When a Zn atom (bonded to 4 O; 3.67 Å from the defect) at an O vacancy holding one H (charge +1; as H on metal; the missing O was bonded to 2 In, 1 Ga and 1 Zn; nearest metals In at 2.0 Å, Zn at 2.2 Å, In at 2.8 Å, Ga at 3.3 Å and Ga at 3.5 Å) in a-InGaZnO<sub>4</sub> (cooling rate 270 K/ps) is calculated with HSE06 on r²SCAN geometries (remark: such values missed their lab check; a learned potential made the glass; includes a lasting rearrangement of the glass), the ⁶⁷Zn quadrupole coupling C_Q (eQV_zz/h) is 18.3 MHz.